Computed values

Task: estimate the r2SCAN with HSE06 band edges result for silicon on the gallium site (SiGa) in Ga₂SeSi (I-42d, tetragonal).
Answer: number of unpaired electrons (q = +1) 0.00, number of unpaired electrons (q = 0) 1 and number of unpaired electrons (q = -1) 0.00

Task: estimate the r2SCAN with HSE06 band edges result for nitrogen at the oxygen position (NO) in γ-yttrium disilicate (site 2a at 0 0 0).
Answer: number of unpaired electrons (q = +1) 2, number of unpaired electrons (q = 0) 1 and number of unpaired electrons (q = -1) 0.00